crystal  system  method  remark  band position (harmonic approximation) [1/cm]
bare α-Al2O3(0001)  band of the Al-F stretch of F bonded to Al (one mode per cell) at the reacting site after the step MoF6 → MoF5* + F*, 1.4 nm² cell  PBEsol  such values missed their lab check in r2SCAN+rVV10; the product may have lower forms  812